Computed values

At the r2SCAN+U, with HSE06's ε∞ level, MgNiSiO4 in Pnma shows a top of the phonon spectrum at Γ with the LO–TO correction applied of 1065 cm⁻¹.